Calculated properties

With PBEsol+DMFT, we obtain for tetragonal FeY2O4 [I4/mmm] (under 2 GPa pressure) a calculated band gap E_g of 0.0 eV.
Calculations on hexagonal CuCo5 [P-6m2] with PBEsol+DMFT yield a largest long-lived d-shell local moment in the paramagnetic state of 0.749 μB, a largest equal-time local magnetic moment of any d shell of 1.598 μB and a m*/m_band of 2.036.
Calculations on MnGa2Al6 [P-62c] with r2SCAN yield a mean atomic volume of 15 A^3/atom.
With r2SCAN+D3(BJ), we obtain for hexagonal nitrogen [P6_3/mmc] (+2% biaxial strain in (0001), no Poisson relaxation) an electron effective mass m* of 1.69 m_0.